Computed values

At the PBE level, Mo3B2 (P4/mbm) shows an average DOS within approximately ±0.2 eV of the Fermi level of 0.542 states/eV per atom.
At the LDA level, Ta2AsP (010) (Imm2, No. 44) (6.8 Å thin film) shows an average DOS within approximately ±0.2 eV of the Fermi level of 0.513 states/eV per atom.
According to LDA (VWN), GaLa3 (111) (Pm-3m, No. 221) (14.3 Å thin film) has an average DOS within approximately ±0.2 eV of the Fermi level of 1.317 states/eV per atom.
According to PBEsol, B2 AlCo (110) (Pm-3m, No. 221) (16.2 Å thin film) has an average DOS within approximately ±0.2 eV of the Fermi level of 0.489 states/eV per atom.
According to LDA, the (110) surface of TiVSi4 (F222) (6.1 Å film) has an average DOS within approximately ±0.2 eV of the Fermi level of 0.848 states/eV per atom.
At the MS2 level, AlB2-type VB2 (11-20) (P6/mmm, No. 191) (7.5 Å thin film) shows an average DOS within approximately ±0.2 eV of the Fermi level of 0.334 states/eV per atom.
According to PBEsol, Ag2La (Imma, No. 74) has an average DOS within approximately ±0.2 eV of the Fermi level of 0.820 states/eV per atom.
At the r2SCAN level, IrTe2 (C2/m, No. 12) shows an average DOS within approximately ±0.2 eV of the Fermi level of 0.175 states/eV per atom.
According to rVV10, the (10-10) surface of IrPd3 (P-3m1) (7.0 Å film) has an average DOS within approximately ±0.2 eV of the Fermi level of 1.672 states/eV per atom.
According to LDA, the (001) surface of Ti (Fm-3m) (6.2 Å film) has an average DOS within approximately ±0.2 eV of the Fermi level of 2.188 states/eV per atom.
According to PBEsol, a (010) film of ZrNi (about 10 Å thick) has an average DOS within approximately ±0.2 eV of the Fermi level of 0.944 states/eV per atom.
At the PBEsol level, Ti2HfN3 (110) (I4/mmm, No. 139) (6.5 Å thin film) shows an average DOS within approximately ±0.2 eV of the Fermi level of 0.365 states/eV per atom.
At the PBE level, the (001) surface of V2WGe6 (C222) (13.3 Å film) shows an average DOS within approximately ±0.2 eV of the Fermi level of 0.794 states/eV per atom.
According to revPBE, YAl2Ge2 (P-3m1) has an average DOS within approximately ±0.2 eV of the Fermi level of 0.307 states/eV per atom.
According to PBEsol, the (001) surface of AgCu (C2/m) (4.3 Å film) has an average DOS within approximately ±0.2 eV of the Fermi level of 0.331 states/eV per atom.
According to PBE, Mo6W (001) (C2/m, No. 12) (10.4 Å thin film) has an average DOS within approximately ±0.2 eV of the Fermi level of 0.937 states/eV per atom.
At the PBE level, BaN2 (010) (C2/c, No. 15) (8.7 Å thin film) shows an average DOS within approximately ±0.2 eV of the Fermi level of 0.509 states/eV per atom.
At the r2SCAN+D3(BJ) level, Cu2BaAs2 (100) (I4/mmm, No. 139) (6.3 Å thin film) shows an average DOS within approximately ±0.2 eV of the Fermi level of 0.584 states/eV per atom.
According to optB86b-vdW, PtHfGe2 (Pmn21, No. 31) has an average DOS within approximately ±0.2 eV of the Fermi level of 0.367 states/eV per atom.
According to optB86b-vdW, ZrN (P63/mmc) has an average DOS within approximately ±0.2 eV of the Fermi level of 0.254 states/eV per atom.
According to WC, rock-salt BiY (110) (13.2 Å thin film) has an average DOS within approximately ±0.2 eV of the Fermi level of 0.268 states/eV per atom.
According to PBEsol, ZrHf5N6 (100) (C2/m, No. 12) (9.7 Å thin film) has an average DOS within approximately ±0.2 eV of the Fermi level of 0.363 states/eV per atom.
At the PBE level, NbTiC2 (10-10) (R-3m, No. 166) (3.6 Å thin film) shows an average DOS within approximately ±0.2 eV of the Fermi level of 0.378 states/eV per atom.
According to LDA, a (111) slab of CdMg3 (approximately 8 Å thick, with Bi on the outermost Cd sites) (remark: doubtful) has an average DOS within approximately ±0.2 eV of the Fermi level of 0.338 states/eV per atom.